Al5PAs4 (space group Imm2) | GFN1-xTB (tight binding) | volume 21.6 Å³ per atom
NaIn2I3 (space group Immm) | rev-vdW-DF2 | volume 39.9 Å³ per atom